DFT results

Formula & Case & Theory & Remark & ΔE$_{TS}$ (vs. separated reactants) [eV] & Activation barrier from the adsorbed state [eV] \\
\hline
amorphous SiO$_2$ surface with an OH density of 4.1 nm⁻² & reaction [C6H4N3]* + Hf(NMe2)4 → NMe2* + [C6H4N3]Hf(NMe2)3 (Hf(NMe2)4 = tetrakis(dimethylamido)hafnium) at a full inhibitor layer of benzotriazole (bound by benzotriazole + OH* → C6H4N3* + H2O; 2.1 per nm²), 1.45 nm² surface unit cell & HSE06-D3(BJ)//r2SCAN+rVV10 & not checked against measurements; an unconfirmed saddle; one patch of a glass that a learned potential made; the slab has a lower form & 0.05 & 1.00 \\